compound  symmetry  theory  magnetic moment [μB per atom]
RbTlTiO3  Cmcm, #63  r²SCAN+rVV10  0.00